InN3Sc2 (#71), uniaxial ε_[100] = +3%, ε⊥ = 0
functional: PBEsol
energy relative to the unstrained cell: 12.00 meV/atom
uniaxial stress, positive in tension: 11.00 GPa

Ag3PS4 (#215), (111)-plane biaxial strain: +1%
functional: PET-MAD-S 1.6 (machine-learned potential)
energy relative to the unstrained cell: 0.965 meV/atom
mean in-plane stress, positive in tension: 0.712 GPa

P3PbSbSn2Zn (#1), (100)-plane biaxial strain: -0.5%
functional: PBEsol
energy relative to the unstrained cell: 0.160 meV/atom
mean in-plane stress, positive in tension: -0.198 GPa

O4Tl3V (#44), uniaxial ε_[100] = +1.5%, ε⊥ = 0
functional: r2SCAN
energy relative to the unstrained cell: 0.877 meV/atom
uniaxial stress, positive in tension: 0.946 GPa

LuNaPo2 (#166), +0.8% uniaxial deformation along [11-20]
functional: PBEsol
energy relative to the unstrained cell: 0.314 meV/atom
uniaxial stress, positive in tension: 0.396 GPa

Pb4SSe2Te (#8), +2% uniaxial deformation along [001]
functional: PBEsol
energy relative to the unstrained cell: 1.853 meV/atom
uniaxial stress, positive in tension: 1.047 GPa

BIn2P3 (#119), -1.5% uniaxial deformation along [001]
functional: r2SCAN
energy relative to the unstrained cell: 1.703 meV/atom
uniaxial stress, positive in tension: -1.720 GPa

O6Sr2TiZr (#12), (001)-plane biaxial strain: -0.8%
functional: rMS-RPBEl
energy relative to the unstrained cell: 1.759 meV/atom
mean in-plane stress, positive in tension: -2.365 GPa

CdPb6Se7 (#139), under biaxial strain of +1% in the (110) plane, other dimensions fixed
functional: GFN1-xTB (tight binding)
energy relative to the unstrained cell: 3.611 meV/atom
mean in-plane stress, positive in tension: 2.071 GPa

C4HfSiTi2 (#156), (0001)-plane biaxial strain: -0.8%
functional: r2SCAN+D3(BJ)-ATM
energy relative to the unstrained cell: 1.432 meV/atom
mean in-plane stress, positive in tension: -2.233 GPa

S3Sc2 (#167), (11-20)-plane biaxial strain: +0.8%
functional: PBEsol
energy relative to the unstrained cell: 0.998 meV/atom
mean in-plane stress, positive in tension: 0.972 GPa

HgZn4Te5 (I-4m2), +2.4% shear strain between [100] and [001]
functional: LDA
energy relative to the unstrained cell: 1.586 meV/atom
shear stress: 0.746 GPa